First-principles data

Ga-doped wurtzite Al$_{0.75}$Sc$_{0.25}$N with Ga on 8.33% of cation sites, (0001) film at -1% biaxial strain, one quasi-random Al32Sc12Ga4N48 cell
functional: r²SCAN+rVV10
remark: this method missed its lab check
k_t²: 10.5 %